DFT results

We ran r2SCAN-D4//PBE0-D3(BJ) on the gas-phase reaction SiI3N(CH3)2 → CH3NCH2 + SiHI3 (remark: the same calculation in ωB97M-V missed its lab check on main-group barriers) and found that its activation enthalpy at 298 K (one step) is 276.3 kJ/mol. When the gas-phase addition RuOF4 + NH3 → Ru(NH2)(OH)F4 is calculated with PBE0-D3(BJ)//ωB97X-D3(BJ) (remark: not checked against measurements; spin-contaminated), the activation enthalpy at 298 K (from separated reactants, triplet path) is 75.7 kJ/mol. We ran r2SCAN-D4//PBE0-D3(BJ) on the gas-phase reaction Al(CH3CH(CH2)CH3)Br2 → AlHBr2 + CH3C(CH2)CH3 (remark: the same calculation in ωB97M-V missed its lab check on main-group barriers; the saddle lies below the separated products) and found that its activation enthalpy at 298 K (one step) is 97.5 kJ/mol. We ran r2SCAN-D4//PBE0-D3(BJ) on the gas-phase reaction Si(NMe2)3(OiPr) → SiH(NMe2)3 + Me2CO (remark: not checked against measurements) and found that its activation enthalpy at 298 K (one step) is 268.8 kJ/mol.